Simulation summary

Task: estimate the r²SCAN ΔSCF on r²SCAN+rVV10 geometries result for a surface Hf atom (bonded to 5 O, and to O of the adsorbate; 2.4 Å below the adsorbate-free surface's top heavy atom) beside reacted HCHO (turned into CH3O2 (with OH from the slab, on Hf)) on a-HfO₂ (6.7 OH/nm²) (surface concentration Γ = 0.84 nm⁻²) (remark: its lab check passed, but had no case like this; one small patch, and a learned potential made the glass; its calibration, in a metal, may not carry over; other products may be lower; less sure for a transition metal in a compound).
Answer: Hf 4f7/2 XPS peak position on a binding-energy scale zeroed at the adsorbate-free surface's vacuum level and calibrated with one measured line 20.90 eV